Within PBE, Cs3Na2SiAs3 (space group C2/m) is found to have a magnetic moment per atom of 0.00 Bohr magnetons per atom.
Within r2SCAN, Hf3Cu2P4 (space group P-3m1) is found to have a magnetic moment per atom of 0.00 Bohr magnetons per atom.
Within r2SCAN, BaFeO(BO3) (space group P-6) is found to have a magnetic moment per atom of 0.00 Bohr magnetons per atom.
Within r2SCAN, KReO4 (space group I-42m) is found to have a magnetic moment per atom of 0.00 Bohr magnetons per atom.